Relaxed structures from a DFT study of interstitial H near the interface of SiO2 on the polar faces of Al0.25Ga0.75N

They can include metastable forms and reference structures, such as a clean host or a free molecule. Learned potentials proposed many of the starting structures, and made any amorphous part.

A periodic cell (Al20Ga59H7N75O73Si33, charge -1), relaxed in r2SCAN:
267
Lattice="11.4786 0 0 -0.4415 11.4701 0 0.8757 -0.6175 24.9292" pbc="T T T"
N 2.283 8.833 0.421
N 8.481 7.175 0.489
N 4.614 11.057 0.562
N 9.389 4.154 0.669
N 6.228 4.892 0.74
N 3.286 5.708 0.704
N 0.139 6.443 0.684
N 5.412 7.927 0.669
N 1.861 0.411 0.841
N 7.211 1.909 0.847
N 1.021 3.396 0.827
N 10.74 9.561 0.823
N 7.781 10.316 0.821
N 10.356 1.127 0.907
N 4.121 2.695 0.934
Ga 1.904 7.018 1.247
Ga 10.28 7.713 1.235
Ga 4.082 9.294 1.202
Ga 6.79 0.085 1.325
Ga 3.731 0.845 1.291
Ga 11.14 4.697 1.331
Ga 8.018 5.403 1.256
Ga 7.203 8.513 1.311
Al 1.036 10.061 1.268
Al 0.576 1.658 1.435
Ga 8.999 2.389 1.397
Ga 2.774 3.967 1.425
Al 5.006 6.174 1.376
Al 9.476 10.849 1.435
Ga 5.893 3.166 1.501
N 8.017 5.451 3.239
N 1.954 6.989 3.214
N 10.261 7.726 3.209
N 4.09 9.225 3.186
N 1.091 9.98 3.17
N 6.784 0.095 3.262
N 3.715 0.85 3.252
N 0.603 1.656 3.288
N 8.962 2.409 3.335
N 11.152 4.691 3.271
N 4.991 6.223 3.275
N 7.138 8.488 3.255
N 9.442 10.793 3.302
N 5.891 3.206 3.409
N 2.797 3.987 3.353
Ga 1.93 0.334 3.848
Al 2.364 8.737 3.845
Ga 10.312 1.127 3.923
Ga 1.016 3.436 3.94
Ga 9.377 4.212 3.921
Al 6.299 4.978 3.926
Al 3.247 5.74 3.905
Ga 0.15 6.481 3.869
Ga 8.498 7.229 3.896
Al 5.394 8.002 3.885
Ga 10.788 9.507 3.881
Ga 7.654 10.278 3.914
Ga 4.579 11.023 3.881
Ga 7.198 1.874 3.961
Ga 4.105 2.633 3.961
N 2.367 8.642 5.717
N 1.878 0.388 5.761
N 6.301 4.98 5.82
N 3.219 5.729 5.807
N 0.158 6.441 5.841
N 8.501 7.255 5.846
N 5.361 8.063 5.796
N 10.803 9.522 5.823
N 4.676 11.034 5.8
N 10.293 1.121 5.855
N 7.188 1.855 5.895
N 4.094 2.609 5.896
N 0.975 3.457 5.87
N 9.423 4.221 5.867
N 7.636 10.31 5.867
Ga 0.593 1.633 6.448
Al 11.163 4.7 6.449
Al 1.909 6.96 6.399
Ga 10.295 7.759 6.447
Ga 9.445 10.775 6.44
Al 6.778 0.095 6.46
Ga 3.673 0.727 6.498
Ga 8.966 2.406 6.453
Ga 5.867 3.18 6.485
Ga 2.777 3.933 6.452
Ga 8.058 5.47 6.513
Ga 4.985 6.274 6.5
Ga 7.133 8.517 6.491
Al 4.019 9.355 6.485
Ga 1.165 10.048 6.473
H 2.829 10.471 7.105
N 11.17 4.668 8.337
N 1.919 6.965 8.317
N 6.742 0.106 8.366
N 0.632 1.581 8.401
N 8.963 2.386 8.376
N 5.855 3.226 8.447
N 2.799 3.923 8.396
N 10.255 7.757 8.399
N 4.203 9.191 8.43
N 9.41 10.771 8.382
N 3.665 0.916 8.482
N 8.023 5.438 8.47
N 5.053 6.235 8.507
N 7.129 8.473 8.466
N 1.002 10.076 8.478
Ga 0.109 6.467 8.932
Ga 2.376 8.772 8.915
Al 1.935 0.363 9.02
Ga 10.296 1.101 8.963
Ga 7.191 1.902 9.017
Al 4.107 2.688 8.953
Ga 1.022 3.391 9.025
Ga 9.404 4.165 9.018
Ga 3.262 5.69 9.028
Ga 7.632 10.28 8.992
Ga 4.542 11.027 9.019
Al 6.311 4.943 9.134
Ga 8.502 7.233 9.099
Ga 10.729 9.524 9.061
Al 5.429 7.987 9.174
N 4.076 2.732 10.803
N 10.287 1.119 10.876
N 9.423 4.103 10.935
N 0.14 6.488 10.861
N 2.341 8.687 10.871
N 7.666 10.289 10.918
N 1.953 0.385 10.98
N 7.246 1.909 10.971
N 0.985 3.311 10.976
N 3.193 5.723 11.031
N 8.522 7.235 11.048
N 4.519 11.017 11.023
N 6.311 4.927 11.105
N 10.772 9.564 11.072
Al 1.861 6.951 11.187
N 5.341 8.067 11.173
Ga 3.765 0.978 11.423
Ga 6.771 0.115 11.528
Ga 11.191 4.673 11.512
Ga 1.118 10.042 11.467
Ga 9.403 10.834 11.521
Al 0.534 1.549 11.55
Al 9.007 2.367 11.553
Ga 5.818 3.079 11.596
Ga 2.736 3.893 11.668
Ga 8.154 5.404 11.672
Ga 10.31 7.731 11.743
Ga 7.21 8.536 11.693
Al 3.934 9.329 11.684
Ga 4.971 6.21 11.81
O 5.146 2.024 13.064
O 2.791 9.698 13.146
O 11.718 1.002 13.182
H 2.77 3.785 13.19
O 6.944 -0.085 13.298
O 9.295 2.144 13.253
O 11.4 5.133 13.257
H 10.535 7.833 13.254
O 8.707 5.271 13.393
O 7.562 8.911 13.46
O 4.998 6.035 13.643
O 9.103 11.05 13.728
Si 10.298 1.101 13.953
Si 7.529 10.409 14.036
Si 10.102 5.24 14.192
Si 5.263 2.287 14.665
O 3.315 7.686 14.736
Si 3.072 9.272 14.72
O 6.427 3.437 14.824
Si 4.181 6.34 14.996
O 4.453 10.034 14.999
O 3.78 2.702 15.176
O 10.188 4.007 15.235
O 10.13 6.55 15.189
O 3.034 5.214 15.274
O 10.632 1.463 15.495
O 5.678 1.03 15.587
O 6.991 10.489 15.573
O 1.191 3.218 15.69
Si 2.727 3.729 15.837
O 1.913 9.568 15.823
O 7.804 5.577 15.943
Si 5.449 10.933 15.889
Si 11.1 2.949 16.011
Si 7.175 4.062 16.119
Si 8.995 6.667 16.315
O 5.111 6.541 16.354
O 8.67 8.263 16.547
O 10.937 9.682 16.668
O 8.191 2.987 16.777
O 5.992 4.245 17.221
Si 0.994 9.413 17.162
O 3.006 3.767 17.411
Si 9.494 9.399 17.378
O 5.003 10.597 17.398
O 10.681 3.058 17.587
Si 5.639 5.75 17.7
O 8.617 10.738 17.679
O 9.521 6.188 17.773
O 1.088 7.952 17.914
Si 9.133 2.96 18.107
O 1.469 10.553 18.237
O 6.964 6.279 18.528
O 4.42 5.639 18.746
Si 3.157 4.618 18.753
Si 5.426 -0.425 18.946
O 8.964 1.587 18.923
Si 8.48 5.782 18.949
O 9.909 8.91 18.872
Si 8.512 0.048 19.017
O 1.857 5.559 18.952
O 4.508 0.909 19.118
O 8.642 4.168 19.088
O 6.938 -0.004 19.259
Si 1.409 7.08 19.271
Si 1.716 -0.356 19.76
O 3.406 3.454 19.834
O 4.491 9.746 19.806
O 2.119 1.197 19.959
O 2.636 7.835 20.002
Si 3.602 1.872 20.082
Si 9.998 9.837 20.21
O 11.222 10.882 20.181
O 8.946 6.503 20.312
O 11.616 6.877 20.279
O 8.694 10.769 20.315
Si 3.301 9.123 20.722
O 2.182 10.289 20.809
Si 10.235 7.12 21.08
O 10.12 8.715 21.343
O 4.359 1.901 21.501
O 5.785 -0.265 22.078
O 3.655 8.662 22.242
Si 5.255 1.152 22.594
O 10.134 6.453 22.585
O 6.161 8.623 23.132
O 5.343 4.164 23.222
O 1.554 7.307 23.208
O 11.482 4.259 23.264
O 2.749 4.705 23.324
O 6.457 1.926 23.363
O 10.191 1.911 23.359
O 8.776 4.097 23.361
O 7.408 6.247 23.384
O 8.2 -0.573 23.548
O 1.539 0.876 23.467
O 4.69 6.592 23.516
O 8.743 8.324 23.541
Si 2.689 8.38 23.54
Ga 6.015 10.358 23.519
O 1.992 9.863 23.64
O 10.333 10.349 23.581
O 4.122 0.652 23.718
Ga 7.016 3.713 23.729
Ga 1.179 5.57 23.666
Si 8.962 6.74 23.68
Si 10.203 3.454 23.783
Si 4.202 5.065 23.836
Si 6.154 7.227 23.824
Ga 11.274 0.589 23.864
Si 2.706 -0.057 24.014
Si 8.867 9.851 23.982
H 1.931 2.779 24.732
H 11.555 9.033 24.732
H 8.046 1.274 24.751
H 5.09 2.132 24.852

A periodic cell (Al20Ga59H7N75O73Si33, net moment 1 μB), relaxed in r2SCAN:
267
Lattice="11.4786 0 0 -0.4415 11.4701 0 0.8757 -0.6175 24.9292" pbc="T T T"
N 2.282 8.831 0.419
N 8.48 7.177 0.471
N 4.606 11.057 0.579
N 9.385 4.156 0.658
N 6.228 4.902 0.714
N 3.28 5.722 0.687
N 0.14 6.447 0.674
N 5.412 7.926 0.653
N 7.216 1.906 0.828
N 1.012 3.4 0.81
N 10.734 9.56 0.81
N 7.777 10.312 0.806
N 1.861 0.412 0.869
N 10.352 1.13 0.895
N 4.117 2.699 0.965
Ga 8.018 5.41 1.231
Ga 1.899 7.028 1.239
Ga 10.274 7.712 1.21
Ga 4.077 9.28 1.173
Al 1.028 10.054 1.242
Ga 6.797 0.085 1.294
Ga 3.728 0.846 1.288
Ga 11.132 4.705 1.312
Al 5.003 6.174 1.35
Ga 7.205 8.51 1.282
Al 0.564 1.667 1.418
Ga 9 2.394 1.378
Ga 2.755 3.991 1.385
Al 9.471 10.853 1.407
Ga 5.913 3.177 1.457
N 6.781 0.098 3.247
N 8.019 5.458 3.216
N 1.95 7.024 3.225
N 10.255 7.726 3.187
N 7.138 8.49 3.23
N 4.085 9.208 3.175
N 1.075 9.975 3.159
N 3.708 0.865 3.334
N 0.592 1.666 3.281
N 8.954 2.414 3.32
N 2.769 4.03 3.318
N 11.149 4.698 3.258
N 4.986 6.22 3.252
N 9.433 10.802 3.28
N 5.914 3.225 3.368
Ga 1.862 0.315 3.791
Ga 4.119 2.75 3.847
Al 5.408 7.982 3.848
Ga 10.757 9.5 3.847
Ga 4.611 10.969 3.808
Ga 10.296 1.134 3.91
Ga 7.196 1.881 3.941
Ga 1.003 3.448 3.93
Ga 9.373 4.219 3.906
Al 6.309 4.993 3.902
Al 3.237 5.772 3.89
Ga 0.144 6.488 3.857
Ga 8.496 7.229 3.872
Al 2.358 8.764 3.858
Ga 7.654 10.275 3.89
N 1.9 0.345 5.767
Ga 3.721 0.87 5.827
N 10.303 1.127 5.838
N 4.104 2.708 5.814
N 9.42 4.224 5.849
N 6.301 4.984 5.795
N 3.206 5.772 5.791
N 0.168 6.461 5.824
N 8.497 7.255 5.817
N 5.385 8.036 5.758
N 2.38 8.756 5.78
N 10.758 9.526 5.79
N 7.598 10.32 5.839
N 4.603 10.992 5.805
N 7.166 1.847 5.873
N 0.973 3.451 5.859
Ga 8.961 2.409 6.446
Al 11.158 4.712 6.444
Al 1.903 7.004 6.42
Ga 10.279 7.748 6.439
Al 4.107 9.253 6.447
Ga 9.406 10.795 6.428
Al 6.751 0.098 6.465
Ga 0.593 1.636 6.479
Ga 5.889 3.202 6.482
Ga 2.746 3.986 6.451
Ga 8.057 5.474 6.504
Ga 4.984 6.255 6.501
Ga 7.152 8.515 6.479
Ga 1.037 10.033 6.464
H 3.329 0.618 7.667
N 6.714 0.119 8.349
N 11.155 4.681 8.322
N 1.903 6.995 8.313
N 9.392 10.792 8.347
N 0.618 1.58 8.414
N 8.939 2.398 8.36
N 5.821 3.229 8.426
N 2.782 3.937 8.377
N 7.998 5.444 8.447
N 10.24 7.764 8.367
N 7.101 8.49 8.432
N 4.137 9.243 8.355
N 1.028 10.109 8.413
N 5.026 6.25 8.488
N 3.596 0.873 8.612
Ga 0.098 6.484 8.943
Ga 10.265 1.114 8.98
Ga 7.172 1.913 9.025
Al 4.079 2.716 8.966
Ga 0.998 3.406 9.035
Ga 9.387 4.179 9.016
Ga 2.336 8.788 9.001
Ga 7.623 10.292 8.988
Al 6.288 4.957 9.137
Ga 3.229 5.718 9.051
Ga 8.481 7.243 9.089
Al 5.393 8.013 9.148
Ga 10.715 9.536 9.051
Ga 4.56 11.011 9.071
Al 1.828 0.34 9.185
N 4.051 2.722 10.795
N 10.266 1.14 10.883
N 9.405 4.116 10.924
N 0.128 6.516 10.856
N 2.327 8.736 10.929
N 7.631 10.311 10.893
N 7.22 1.922 10.964
N 0.965 3.346 10.964
N 3.16 5.744 11.033
N 8.488 7.231 11.018
N 10.693 9.566 10.975
N 4.506 11.037 11.014
N 1.913 0.403 11.062
N 6.284 4.927 11.092
N 5.335 8.077 11.114
Al 1.839 7.004 11.256
Ga 6.749 0.125 11.537
Ga 3.733 0.98 11.514
Ga 11.171 4.707 11.508
Ga 9.378 10.839 11.515
Al 0.515 1.592 11.579
Al 8.979 2.385 11.561
Ga 5.785 3.08 11.597
Ga 2.715 3.907 11.668
Ga 8.132 5.415 11.673
Ga 10.275 7.772 11.71
Ga 7.195 8.547 11.663
Al 3.952 9.337 11.712
Ga 4.951 6.229 11.795
Ga 0.993 10.035 11.828
O 5.096 1.979 13.048
O 11.678 1.175 13.224
H 2.776 3.759 13.184
O 11.39 5.153 13.248
H 10.447 7.84 13.227
O 6.919 -0.128 13.296
O 9.194 2.152 13.265
O 3.186 9.656 13.279
O 8.695 5.252 13.384
O 7.588 8.907 13.422
O 4.995 6.052 13.62
O 9.112 11.07 13.648
Si 10.245 1.149 13.956
Si 7.556 10.401 14.008
Si 10.092 5.235 14.188
Si 5.242 2.184 14.672
O 3.24 7.562 14.841
Si 3.214 9.167 14.832
O 6.407 3.335 14.858
Si 4.191 6.266 15.005
O 3.761 2.573 15.204
O 10.203 3.991 15.217
O 10.108 6.54 15.185
O 3.1 5.086 15.254
O 4.628 9.727 15.332
O 5.636 0.882 15.522
O 10.556 1.453 15.515
O 7.12 10.509 15.566
O 1.191 3.156 15.699
O 1.972 9.559 15.832
Si 2.735 3.634 15.855
Si 11.093 2.927 16.013
O 7.817 5.507 15.958
Si 5.571 10.852 15.973
Si 7.179 3.989 16.138
O 5.155 6.465 16.337
Si 8.992 6.627 16.332
O 8.682 8.225 16.595
O 10.951 9.672 16.699
O 8.204 2.925 16.802
Si 1.027 9.407 17.153
O 6.01 4.183 17.25
O 3.009 3.71 17.43
Si 9.509 9.368 17.418
O 5.27 10.687 17.532
O 10.697 3.062 17.59
Si 5.67 5.702 17.699
O 9.543 6.137 17.778
O 8.599 10.68 17.772
O 1.117 7.951 17.921
Si 9.159 2.926 18.127
O 1.513 10.548 18.23
O 6.99 6.237 18.535
Si 3.18 4.599 18.748
O 4.442 5.619 18.734
O 1.89 5.554 18.94
O 9.954 8.874 18.907
O 9.046 1.556 18.957
Si 8.504 5.741 18.958
Si 5.536 -0.392 19.072
Si 8.567 0.03 19.116
O 8.658 4.129 19.112
O 4.573 0.913 19.209
Si 1.446 7.072 19.265
O 7.016 0.046 19.501
Si 1.766 -0.357 19.745
O 4.56 9.736 19.847
O 2.142 1.204 19.942
O 3.44 3.463 19.858
O 2.663 7.838 20.012
Si 3.617 1.882 20.11
Si 10.07 9.806 20.237
O 11.286 10.854 20.196
O 8.981 6.476 20.318
O 11.662 6.839 20.286
O 8.782 10.748 20.397
Si 3.338 9.126 20.72
O 2.244 10.313 20.808
Si 10.278 7.092 21.071
O 10.196 8.681 21.371
O 4.302 1.921 21.572
O 5.756 -0.244 22.094
O 3.662 8.675 22.259
Si 5.236 1.171 22.622
O 10.158 6.434 22.591
O 6.168 8.633 23.133
O 5.341 4.175 23.208
O 1.545 7.316 23.213
O 8.78 4.103 23.349
O 11.498 4.237 23.266
O 2.744 4.713 23.312
O 6.444 1.936 23.397
O 10.175 1.905 23.357
O 7.41 6.247 23.366
O 1.546 0.885 23.494
O 4.69 6.603 23.503
O 8.744 8.321 23.522
Si 2.686 8.382 23.531
Ga 6.006 10.364 23.503
O 8.19 -0.567 23.557
Ga 1.172 5.574 23.642
O 10.331 10.35 23.581
Ga 7.017 3.73 23.697
Si 8.97 6.737 23.654
O 1.986 9.864 23.671
O 4.132 0.647 23.775
Ga 11.27 0.591 23.841
Si 10.203 3.452 23.768
Si 4.197 5.077 23.811
Si 6.158 7.227 23.803
Si 2.708 -0.056 24.03
Si 8.862 9.848 23.961
H 8.058 1.27 24.731
H 1.909 2.778 24.714
H 11.549 9.031 24.718
H 5.087 2.116 24.879

A periodic cell (Al20Ga59H7N75O73Si33, net moment 1 μB), relaxed in r2SCAN:
267
Lattice="11.4786 0 0 -0.4415 11.4701 0 0.8757 -0.6175 24.9292" pbc="T T T"
N 2.299 8.835 0.439
N 8.494 7.171 0.484
N 4.624 11.06 0.579
N 9.402 4.151 0.678
N 6.241 4.89 0.743
N 3.295 5.712 0.717
N 0.16 6.441 0.699
N 5.423 7.927 0.681
N 1.036 3.389 0.843
N 10.755 9.561 0.836
N 7.784 10.321 0.834
N 1.88 0.412 0.858
N 10.375 1.131 0.922
N 7.226 1.9 0.863
N 4.134 2.693 0.95
Ga 10.292 7.709 1.224
Ga 4.097 9.297 1.208
Ga 6.793 0.081 1.345
Ga 3.745 0.844 1.306
Ga 11.155 4.692 1.331
Ga 8.032 5.402 1.251
Ga 1.921 7.028 1.26
Ga 7.221 8.511 1.302
Al 1.053 10.063 1.273
Ga 9.014 2.388 1.402
Ga 2.787 3.971 1.427
Al 5.02 6.17 1.375
Al 9.485 10.853 1.427
Al 0.595 1.652 1.455
Ga 5.911 3.166 1.498
N 8.038 5.449 3.24
N 1.976 7.014 3.246
N 10.277 7.721 3.202
N 4.115 9.228 3.209
N 1.105 9.984 3.19
N 6.778 0.089 3.297
N 3.728 0.854 3.282
N 0.63 1.642 3.318
N 8.977 2.405 3.346
N 11.171 4.684 3.275
N 5.009 6.219 3.276
N 7.164 8.485 3.252
N 9.444 10.799 3.299
N 5.912 3.206 3.41
N 2.81 3.999 3.361
Ga 10.783 9.505 3.846
Ga 1.952 0.325 3.876
Ga 10.327 1.124 3.927
Ga 4.124 2.654 3.944
Ga 1.033 3.434 3.945
Ga 9.394 4.21 3.921
Al 6.322 4.977 3.92
Al 3.263 5.752 3.909
Ga 0.166 6.478 3.856
Ga 8.52 7.223 3.89
Al 5.429 7.989 3.862
Al 2.391 8.763 3.865
Ga 7.664 10.275 3.912
Ga 4.577 11.022 3.913
Ga 7.213 1.873 3.965
N 1.942 0.335 5.824
N 6.329 4.978 5.817
N 3.231 5.766 5.814
N 0.185 6.427 5.823
N 8.532 7.249 5.846
N 5.426 8.03 5.777
N 2.438 8.749 5.783
N 10.763 9.53 5.788
N 10.323 1.118 5.863
N 7.195 1.842 5.902
N 4.117 2.652 5.885
N 1 3.441 5.878
N 9.443 4.214 5.87
N 7.625 10.313 5.872
N 4.607 11.014 5.882
Al 11.185 4.69 6.45
Al 1.919 7 6.424
Al 4.156 9.261 6.447
Ga 9.431 10.788 6.446
Al 6.77 0.092 6.483
Ga 3.703 0.842 6.478
Ga 0.623 1.62 6.473
Ga 8.985 2.4 6.456
Ga 5.902 3.19 6.487
Ga 2.784 3.966 6.455
Ga 8.085 5.467 6.516
Ga 5.012 6.252 6.502
Ga 10.317 7.747 6.453
Ga 7.185 8.509 6.496
Ga 1.06 10.02 6.455
H 0.646 8.224 7.268
N 11.191 4.672 8.338
N 1.952 6.95 8.349
N 6.77 0.11 8.382
N 3.683 0.891 8.436
N 0.658 1.584 8.419
N 8.986 2.387 8.377
N 5.875 3.23 8.444
N 2.82 3.918 8.393
N 10.27 7.77 8.422
N 4.187 9.235 8.366
N 1.082 10.116 8.445
N 9.448 10.771 8.386
N 8.043 5.445 8.471
N 5.073 6.248 8.502
N 7.139 8.485 8.464
Al 4.128 2.678 8.943
Ga 2.395 8.768 8.933
Ga 10.319 1.106 8.977
Ga 7.217 1.911 9.025
Ga 1.04 3.397 9.039
Ga 9.425 4.168 9.021
Ga 3.297 5.673 9.046
Ga 0.121 6.461 8.955
Ga 7.668 10.285 9.004
Ga 4.57 11.047 9.03
Al 1.97 0.387 9.059
Al 6.331 4.952 9.136
Ga 8.511 7.24 9.113
Ga 10.785 9.544 9.086
Al 5.429 8.012 9.154
N 4.096 2.731 10.781
N 10.311 1.123 10.883
N 9.443 4.106 10.934
N 0.162 6.492 10.877
N 2.372 8.691 10.867
N 7.704 10.293 10.924
N 2.003 0.399 11.011
N 7.265 1.918 10.978
N 1.002 3.314 10.986
N 3.215 5.721 11.031
N 4.542 11.027 11.021
N 6.326 4.934 11.099
N 8.543 7.246 11.055
N 10.837 9.583 11.086
Al 1.887 6.954 11.189
N 5.352 8.082 11.15
Ga 6.804 0.116 11.525
Ga 3.817 1.007 11.519
Ga 11.207 4.674 11.527
Ga 9.443 10.836 11.544
Al 0.56 1.546 11.569
Al 9.03 2.372 11.561
Ga 5.83 3.085 11.581
Ga 1.189 10.059 11.582
Ga 2.758 3.891 11.662
Ga 8.17 5.409 11.667
Ga 7.227 8.544 11.693
Al 3.954 9.341 11.667
Ga 4.987 6.218 11.807
Ga 10.339 7.744 11.75
O 5.078 1.975 13.034
O 2.685 9.765 13.115
O 11.722 0.961 13.187
H 2.803 3.773 13.18
O 6.954 -0.062 13.296
O 9.316 2.135 13.255
O 11.401 5.136 13.268
H 10.543 7.858 13.265
O 8.704 5.256 13.383
O 7.535 8.916 13.462
O 4.999 6.035 13.633
O 9.098 11.039 13.745
Si 10.304 1.085 13.966
Si 7.512 10.412 14.046
Si 10.094 5.237 14.193
Si 5.214 2.273 14.645
O 3.277 7.7 14.607
Si 3.015 9.284 14.683
O 6.393 3.414 14.765
O 4.411 10.04 14.914
Si 4.144 6.363 14.961
O 3.74 2.719 15.146
O 10.16 4.002 15.229
O 3.002 5.235 15.246
O 10.108 6.553 15.177
O 10.632 1.459 15.503
O 5.619 1.019 15.568
O 6.935 10.48 15.569
O 1.161 3.238 15.685
Si 2.696 3.75 15.822
O 1.901 9.551 15.825
O 7.761 5.593 15.891
Si 5.387 10.918 15.86
Si 11.075 2.955 16.017
Si 7.128 4.078 16.062
O 5.045 6.599 16.331
Si 8.957 6.671 16.288
O 8.646 8.27 16.519
O 10.93 9.664 16.647
O 8.137 3.012 16.742
O 5.924 4.28 17.134
Si 0.976 9.398 17.167
O 2.983 3.782 17.391
Si 9.481 9.397 17.352
O 4.896 10.567 17.351
O 10.629 3.066 17.583
O 8.62 10.748 17.633
Si 5.589 5.776 17.658
O 9.472 6.182 17.745
O 1.077 7.936 17.908
Si 9.071 2.971 18.08
O 1.446 10.538 18.242
O 6.92 6.289 18.485
Si 3.134 4.614 18.746
O 4.387 5.646 18.721
O 9.886 8.913 18.85
Si 5.377 -0.452 18.904
O 8.886 1.593 18.881
Si 8.429 5.786 18.923
Si 8.478 0.042 18.964
O 1.826 5.542 18.965
O 4.489 0.896 19.104
O 8.577 4.172 19.067
O 6.904 -0.062 19.171
Si 1.383 7.067 19.272
Si 1.692 -0.367 19.766
O 3.399 3.441 19.813
O 4.453 9.732 19.788
O 2.106 1.183 19.968
O 2.606 7.816 20.013
Si 3.591 1.86 20.073
Si 9.962 9.843 20.188
O 11.195 10.877 20.182
O 8.901 6.506 20.286
O 11.577 6.885 20.265
O 8.662 10.782 20.272
Si 3.274 9.109 20.717
O 2.151 10.27 20.818
Si 10.19 7.126 21.054
O 10.058 8.719 21.326
O 4.355 1.894 21.492
O 5.792 -0.263 22.076
O 3.652 8.658 22.238
Si 5.258 1.155 22.587
O 10.109 6.453 22.559
O 5.351 4.169 23.233
O 1.558 7.311 23.233
O 6.155 8.632 23.154
O 11.485 4.272 23.277
O 2.757 4.699 23.337
O 6.459 1.927 23.364
O 10.203 1.911 23.372
O 8.784 4.099 23.374
O 7.403 6.248 23.39
O 1.554 0.877 23.485
O 4.687 6.599 23.532
Si 2.703 8.378 23.544
Ga 6.024 10.371 23.519
O 8.21 -0.566 23.555
O 8.74 8.324 23.561
O 10.344 10.346 23.61
O 4.136 0.654 23.727
Ga 7.024 3.71 23.724
Ga 1.194 5.57 23.673
Si 8.961 6.738 23.672
O 2.01 9.862 23.664
Si 10.213 3.456 23.789
Si 4.208 5.067 23.844
Si 6.155 7.23 23.833
Ga 11.288 0.59 23.871
Si 2.723 -0.055 24.026
Si 8.871 9.853 23.99
H 1.945 2.759 24.747
H 11.576 9.037 24.744
H 8.063 1.255 24.766
H 5.099 2.12 24.866
